Simulation summary

wurtzite AlAs (P63mc), +1.5% shear strain between [0001] and [11-20] / GFN1-xTB (tight binding) / energy relative to the unstrained cell: 0.339 meV/atom / shear stress: 0.334 GPa
CuAgF4 (P21/c), +3.6% shear strain between [001] and [010] / PBE+D3(BJ) / energy relative to the unstrained cell: -0.058 meV/atom / shear stress: 0.232 GPa
CuInGeSe4 (I-4), +2% biaxial strain in the (001) plane / PBEsol / energy relative to the unstrained cell: 2.066 meV/atom
tetragonal sodium niobate (P4/mbm), +1% biaxial strain in the (100) plane / PBEsol / energy relative to the unstrained cell: 2.356 meV/atom / mean in-plane stress, positive in tension: 3.447 GPa